DFT results

Crystal & Symmetry & Case & Theory & Remark & Result \\
\hline
monoclinic InScO$_3$ & C2/m & - & SevenNet-0 (machine-learned potential) & - & lowest zone-center optical phonon frequency (negative if imaginary) 47.44 cm-1 \\
GeSe & - & sheet, +1.2% uniaxial strain along a shortest lattice vector & DFT-LDA & - & lowest zone-center optical phonon frequency (negative if imaginary) 58.43 cm-1 \\
trigonal CuSbPCl & P3m1 & - & MACE-MPA-0+D3(BJ) (machine-learned potential) & - & lowest zone-center optical phonon frequency (negative if imaginary) 44.94 cm-1 \\
cubic perovskite potassium trifluoronickelate & Pm$\bar{3}$m & - & MACE-MPA-0 (machine-learned potential) & not the ground state & lowest zone-center optical phonon frequency (negative if imaginary) 130.9 cm-1 \\
rhombohedral CdSnO$_3$ (cadmium metastannate) & R32 & - & SevenNet-l3i5 (machine-learned potential) & - & lowest zone-center optical phonon frequency (negative if imaginary) 69.46 cm-1 \\
tetragonal Ag$_2$GaAlTe$_4$ & I$\bar{4}$ & - & PET-MAD-S 1.6 (machine-learned potential) & - & lowest zone-center optical phonon frequency (negative if imaginary) 34.66 cm-1 \\
orthorhombic LiAuCu & Imma & - & PET-MAD-S 1.6 (machine-learned potential) & - & lowest zone-center optical phonon frequency (negative if imaginary) 57.78 cm-1 \\
monoclinic W$_2$MoGeSi$_5$ & Cm & - & PET-OMAD-S (machine-learned potential) & - & lowest zone-center optical phonon frequency (negative if imaginary) 156.2 cm-1 \\
ScSbSeTe$_2$ & - & ultrathin sheet & GGA-PBEsol & - & lowest zone-center optical phonon frequency (negative if imaginary) 53.09 cm-1 \\
cubic NbV$_3$C$_4$ & Pm$\bar{3}$m & - & GGA-PBE & - & lowest zone-center optical phonon frequency (negative if imaginary) 206.0 cm-1 \\
rhombohedral Al$_2$SbBi & R3m & - & DFT-LDA & - & lowest zone-center optical phonon frequency (negative if imaginary) 38.76 cm-1 \\
cubic Ba$_2$HfTiO$_6$ & Fm$\bar{3}$m & - & GGA-PBEsol & - & lowest zone-center optical phonon frequency (negative if imaginary) 122.7 cm-1; average ε$_∞$ 5.566; mean long-wavelength refractive index 2.359; optical anisotropy Δn (n$_e$ − n$_o$) 0.000 \\
orthorhombic HfMoTi$_2$O$_8$ & Cmm2 & - & PET-OMat-S (machine-learned potential) & - & lowest zone-center optical phonon frequency (negative if imaginary) -285.6 cm-1 \\
trigonal AgCuBr$_2$ & P3m1 & - & DFT-LDA & - & lowest zone-center optical phonon frequency (negative if imaginary) 23.94 cm-1 \\
rhombohedral ScAlO$_3$ (scandium orthoaluminate) & R3c & at 4 gigapascals & GGA-PBEsol & - & lowest zone-center optical phonon frequency (negative if imaginary) 240.7 cm-1 \\
cuprite-type argentous oxide & - & - & r²SCAN & - & lowest zone-center optical phonon frequency (negative if imaginary) 44.98 cm-1 \\
trigonal Cd$_6$S$_5$Se & P3m1 & - & PET-MAD-S 1.6 (machine-learned potential) & - & lowest zone-center optical phonon frequency (negative if imaginary) 23.58 cm-1 \\
orthorhombic Ge$_7$Si & Pmm2 & - & GGA-PBEsol & - & lowest zone-center optical phonon frequency (negative if imaginary) 69.66 cm-1 \\
δ-titanium dihydride & Fm$\bar{3}$m & -0.75% (110) biaxial strain & GGA-PBE & - & lowest zone-center optical phonon frequency (negative if imaginary) 1060 cm-1 \\
rhombohedral NiCrO$_3$ & R3 & - & PET-OMat-S (machine-learned potential) & doubtful & lowest zone-center optical phonon frequency (negative if imaginary) 171.8 cm-1 \\
orthorhombic BeS$_2$ & Cccm & +1.5% (001) biaxial strain & GGA-PBEsol & - & lowest zone-center optical phonon frequency (negative if imaginary) 124.8 cm-1 \\
tetragonal TiNbC$_2$ & P4/mmm & at 3 gigapascals & GGA-PBE & - & lowest zone-center optical phonon frequency (negative if imaginary) 259.7 cm-1 \\
tetragonal YSc$_2$InN$_4$ & I4/mmm & under uniaxial strain of -1.5% in the [110] direction & GGA-PBE & - & lowest zone-center optical phonon frequency (negative if imaginary) 44.00 cm-1 \\
trigonal Ni$_3$AuIn$_2$ & P$\bar{3}$m1 & - & MACE-MPA-0 (machine-learned potential) & - & lowest zone-center optical phonon frequency (negative if imaginary) 79.45 cm-1 \\